MgTe2(100) (Pa-3)/BaNiF6(10-10) (R-3m) stack
functional: r²SCAN+rVV10 with HSE06 band edges
valence offset (film less substrate): 3.12 eV
conduction offset (film less substrate): 0.88 eV

CsH(110) (Fm-3m)/RbLuSe2(10-14) (R-3m) stack
functional: r²SCAN+rVV10 with HSE06 band edges
valence offset (film less substrate): -0.34 eV
conduction offset (film less substrate): 0.23 eV

Cmc21 Cs2Se3(010) on P4mm BaTiO3(100)
functional: r²SCAN+rVV10 with HSE06 band edges
valence offset (film less substrate): 1.87 eV
conduction offset (film less substrate): 0.23 eV

P-4m2 Si3Ge(110) [diamond structure (100)] on I-42d ZnSiAs2(100), fit 2
functional: HSE06
remark: not checked against measurements
valence offset (film less substrate): -0.07 eV
conduction offset (film less substrate): -0.92 eV

F-43m GaSb(110) on P21/m PbTi3O7(100)
functional: r²SCAN+rVV10 with HSE06 band edges
valence offset (film less substrate): 2.25 eV
conduction offset (film less substrate): -0.42 eV

Si3N4(10-10) (P31c)/BaSrTi2O6(100) (I4mm) [perovskite (110)] stack
functional: r²SCAN+rVV10 with HSE06 band edges
valence offset (film less substrate): 1.48 eV
conduction offset (film less substrate): 4.32 eV

Ag3AsS4(010) (Pmn21)/SrAgP(0001) (P63/mmc) stack
functional: r²SCAN+rVV10 with HSE06 band edges
valence offset (film less substrate): -1.59 eV
conduction offset (film less substrate): -0.95 eV

Cmc21 Ge2ON2(010) on R-3c TeO3(10-11)
functional: r²SCAN+rVV10 with HSE06 band edges
valence offset (film less substrate): 0.70 eV
conduction offset (film less substrate): 2.01 eV